Relaxed structures from a DFT study of NH2 adsorbed on bare ZrN(100)

They can include metastable forms and reference structures, such as a clean host or a free molecule. Learned potentials proposed many of the starting structures, and made any amorphous part.

A slab (H2N53Zr52), relaxed in rev-vdW-DF2 with the first 52 atoms held:
107
Lattice="11.6754 0 0 0 11.6754 0 0 0 24.012" pbc="T T F"
N 0 0 5.003
Zr 2.245 0.449 5.003
N 4.49 0.898 5.003
Zr 6.735 1.348 5.003
N 8.982 1.796 5.003
Zr 11.227 2.245 5.003
N 1.796 2.694 5.003
Zr 4.042 3.144 5.003
N 6.287 3.593 5.003
Zr 8.532 4.042 5.003
N 10.777 4.49 5.003
Zr 1.348 4.939 5.003
N 3.593 5.389 5.003
Zr 5.838 5.838 5.003
N 8.083 6.287 5.003
Zr 10.328 6.735 5.003
N 0.898 7.185 5.003
Zr 3.144 7.634 5.003
N 5.389 8.083 5.003
Zr 7.634 8.532 5.003
N 9.879 8.982 5.003
Zr 0.449 9.43 5.003
N 2.694 9.879 5.003
Zr 4.939 10.328 5.003
N 7.185 10.777 5.003
Zr 9.43 11.227 5.003
Zr 0 0 7.293
N 2.245 0.449 7.293
Zr 4.49 0.898 7.293
N 6.735 1.348 7.293
Zr 8.982 1.796 7.293
N 11.227 2.245 7.293
Zr 1.796 2.694 7.293
N 4.042 3.144 7.293
Zr 6.287 3.593 7.293
N 8.532 4.042 7.293
Zr 10.777 4.49 7.293
N 1.348 4.939 7.293
Zr 3.593 5.389 7.293
N 5.838 5.838 7.293
Zr 8.083 6.287 7.293
N 10.328 6.735 7.293
Zr 0.898 7.185 7.293
N 3.144 7.634 7.293
Zr 5.389 8.083 7.293
N 7.634 8.532 7.293
Zr 9.879 8.982 7.293
N 0.449 9.43 7.293
Zr 2.694 9.879 7.293
N 4.939 10.328 7.293
Zr 7.185 10.777 7.293
N 9.43 11.227 7.293
Zr 2.239 0.446 9.585
N 4.489 0.902 9.612
Zr 6.737 1.36 9.579
N 8.981 1.796 9.617
Zr 11.225 2.232 9.579
N 1.798 2.69 9.612
Zr 4.048 3.146 9.585
N 6.292 3.601 9.621
Zr 8.533 4.058 9.594
N 10.784 4.491 9.619
Zr 1.357 4.933 9.581
N 3.604 5.392 9.613
Zr 5.857 5.844 9.593
Zr 10.321 6.739 9.562
N 0.894 7.179 9.618
Zr 3.143 7.634 9.572
N 5.393 8.088 9.618
Zr 7.642 8.529 9.562
Zr 0.43 9.424 9.592
N 2.683 9.876 9.613
Zr 4.93 10.335 9.581
N 7.179 10.777 9.619
Zr 9.43 11.21 9.594
N 11.671 11.667 9.621
N 8.092 6.296 9.676
N 9.871 8.972 9.676
Zr 4.485 0.906 11.78
Zr 8.981 1.796 11.78
Zr 1.801 2.687 11.78
Zr 6.298 3.606 11.791
Zr 10.795 4.471 11.773
Zr 3.598 5.386 11.779
N 10.41 6.679 11.771
Zr 0.919 7.175 11.772
Zr 5.368 8.093 11.772
N 7.552 8.589 11.772
Zr 2.689 9.882 11.779
Zr 7.167 10.797 11.773
Zr 11.664 11.662 11.791
N 2.24 0.444 11.919
N 6.734 1.362 11.917
N 11.228 2.231 11.917
N 4.047 3.149 11.919
N 8.544 4.064 11.933
N 1.359 4.931 11.913
N 5.86 5.858 11.929
Zr 8.117 6.335 11.937
N 3.143 7.634 11.918
Zr 9.845 8.932 11.937
N 0.427 9.41 11.929
N 4.927 10.337 11.914
N 9.418 11.204 11.933
N 8.982 7.633 13.738
H 9.67 7.175 14.346
H 8.295 8.091 14.349

A slab (H2N53Zr52), relaxed in vdW-DF2 with the first 52 atoms held:
107
Lattice="11.9497 0 0 0 11.9497 0 0 0 24.576" pbc="T T F"
N 0 0 5.12
Zr 2.298 0.46 5.12
N 4.596 0.92 5.12
Zr 6.894 1.379 5.12
N 9.192 1.838 5.12
Zr 11.49 2.298 5.12
N 1.838 2.758 5.12
Zr 4.137 3.217 5.12
N 6.435 3.677 5.12
Zr 8.733 4.137 5.12
N 11.03 4.596 5.12
Zr 1.379 5.056 5.12
N 3.677 5.515 5.12
Zr 5.975 5.975 5.12
N 8.273 6.435 5.12
Zr 10.571 6.894 5.12
N 0.92 7.353 5.12
Zr 3.217 7.813 5.12
N 5.515 8.273 5.12
Zr 7.813 8.733 5.12
N 10.111 9.192 5.12
Zr 0.46 9.651 5.12
N 2.758 10.111 5.12
Zr 5.056 10.571 5.12
N 7.353 11.03 5.12
Zr 9.651 11.49 5.12
Zr 0 0 7.464
N 2.298 0.46 7.464
Zr 4.596 0.92 7.464
N 6.894 1.379 7.464
Zr 9.192 1.838 7.464
N 11.49 2.298 7.464
Zr 1.838 2.758 7.464
N 4.137 3.217 7.464
Zr 6.435 3.677 7.464
N 8.733 4.137 7.464
Zr 11.03 4.596 7.464
N 1.379 5.056 7.464
Zr 3.677 5.515 7.464
N 5.975 5.975 7.464
Zr 8.273 6.435 7.464
N 10.571 6.894 7.464
Zr 0.92 7.353 7.464
N 3.217 7.813 7.464
Zr 5.515 8.273 7.464
N 7.813 8.733 7.464
Zr 10.111 9.192 7.464
N 0.46 9.651 7.464
Zr 2.758 10.111 7.464
N 5.056 10.571 7.464
Zr 7.353 11.03 7.464
N 9.651 11.49 7.464
Zr 2.29 0.457 9.815
Zr 6.897 1.395 9.808
Zr 11.487 2.282 9.808
Zr 4.144 3.22 9.815
Zr 8.733 4.157 9.825
Zr 1.389 5.047 9.81
Zr 5.998 5.982 9.824
Zr 10.559 6.9 9.794
Zr 3.217 7.813 9.798
Zr 7.825 8.726 9.795
Zr 0.437 9.645 9.824
Zr 5.045 10.58 9.81
Zr 9.652 11.47 9.825
N 4.595 0.924 9.855
N 9.192 1.839 9.862
N 1.839 2.753 9.855
N 6.44 3.687 9.866
N 11.038 4.596 9.864
N 3.69 5.519 9.857
N 8.281 6.444 9.921
N 0.915 7.347 9.863
N 5.519 8.279 9.863
N 10.103 9.183 9.921
N 2.745 10.107 9.857
N 7.346 11.031 9.864
N 11.944 11.94 9.866
N 10.659 6.833 12.034
N 7.725 8.793 12.034
Zr 4.591 0.928 12.073
Zr 9.192 1.838 12.074
Zr 1.844 2.749 12.073
Zr 6.449 3.691 12.086
Zr 11.049 4.575 12.065
Zr 3.681 5.51 12.071
Zr 0.943 7.344 12.064
Zr 5.492 8.283 12.064
Zr 2.753 10.117 12.071
Zr 7.335 11.051 12.065
Zr 11.936 11.936 12.086
N 2.293 0.454 12.187
N 6.893 1.392 12.185
N 11.492 2.285 12.185
N 4.142 3.223 12.187
N 8.746 4.164 12.203
N 1.393 5.046 12.179
N 6.002 5.998 12.199
Zr 8.308 6.485 12.245
N 3.217 7.813 12.184
Zr 10.077 9.142 12.245
N 0.433 9.629 12.199
N 5.042 10.581 12.179
N 9.638 11.463 12.203
N 9.193 7.815 14.073
H 9.875 7.36 14.683
H 8.512 8.27 14.683

A slab (H2N53Zr52), relaxed in RPBE with the first 52 atoms held:
107
Lattice="11.7758 0 0 0 11.7758 0 0 0 24.2184" pbc="T T F"
N 0 0 5.045
Zr 2.264 0.453 5.045
N 4.529 0.906 5.045
Zr 6.793 1.359 5.045
N 9.059 1.811 5.045
Zr 11.323 2.264 5.045
N 1.811 2.717 5.045
Zr 4.077 3.171 5.045
N 6.341 3.624 5.045
Zr 8.606 4.077 5.045
N 10.87 4.529 5.045
Zr 1.359 4.982 5.045
N 3.624 5.435 5.045
Zr 5.888 5.888 5.045
N 8.152 6.341 5.045
Zr 10.417 6.793 5.045
N 0.906 7.246 5.045
Zr 3.171 7.699 5.045
N 5.435 8.152 5.045
Zr 7.699 8.606 5.045
N 9.964 9.059 5.045
Zr 0.453 9.511 5.045
N 2.717 9.964 5.045
Zr 4.982 10.417 5.045
N 7.246 10.87 5.045
Zr 9.511 11.323 5.045
Zr 0 0 7.355
N 2.264 0.453 7.355
Zr 4.529 0.906 7.355
N 6.793 1.359 7.355
Zr 9.059 1.811 7.355
N 11.323 2.264 7.355
Zr 1.811 2.717 7.355
N 4.077 3.171 7.355
Zr 6.341 3.624 7.355
N 8.606 4.077 7.355
Zr 10.87 4.529 7.355
N 1.359 4.982 7.355
Zr 3.624 5.435 7.355
N 5.888 5.888 7.355
Zr 8.152 6.341 7.355
N 10.417 6.793 7.355
Zr 0.906 7.246 7.355
N 3.171 7.699 7.355
Zr 5.435 8.152 7.355
N 7.699 8.606 7.355
Zr 9.964 9.059 7.355
N 0.453 9.511 7.355
Zr 2.717 9.964 7.355
N 4.982 10.417 7.355
Zr 7.246 10.87 7.355
N 9.511 11.323 7.355
Zr 10.408 6.798 9.648
Zr 7.709 8.601 9.648
Zr 2.257 0.45 9.67
N 4.528 0.91 9.689
Zr 6.796 1.373 9.665
N 9.058 1.812 9.694
Zr 11.32 2.25 9.665
N 1.813 2.713 9.689
Zr 4.084 3.174 9.67
N 6.346 3.633 9.7
Zr 8.605 4.094 9.681
N 10.876 4.531 9.696
Zr 1.369 4.975 9.666
N 3.635 5.438 9.69
Zr 5.908 5.894 9.679
N 0.9 7.242 9.695
Zr 3.17 7.7 9.658
N 5.44 8.158 9.695
Zr 0.433 9.505 9.679
N 2.706 9.961 9.69
Zr 4.972 10.425 9.666
N 7.241 10.869 9.696
Zr 9.511 11.306 9.681
N 11.77 11.767 9.7
N 8.162 6.351 9.761
N 9.955 9.048 9.761
Zr 4.524 0.914 11.868
Zr 9.058 1.812 11.87
Zr 1.817 2.709 11.868
Zr 6.352 3.636 11.882
Zr 10.889 4.509 11.86
Zr 3.629 5.431 11.868
N 10.502 6.734 11.878
Zr 0.928 7.237 11.859
Zr 5.413 8.162 11.859
N 7.615 8.665 11.878
Zr 2.712 9.968 11.868
Zr 7.228 10.89 11.86
Zr 11.764 11.763 11.882
N 2.259 0.448 12.035
N 6.793 1.374 12.034
N 11.324 2.249 12.034
N 4.081 3.176 12.035
N 8.618 4.098 12.048
N 1.371 4.973 12.028
N 5.909 5.909 12.045
Zr 8.188 6.391 12.036
N 3.17 7.7 12.034
Zr 9.929 9.009 12.036
N 0.432 9.49 12.044
N 4.97 10.426 12.028
N 9.498 11.301 12.048
N 9.059 7.699 13.881
H 9.742 7.244 14.493
H 8.377 8.154 14.495
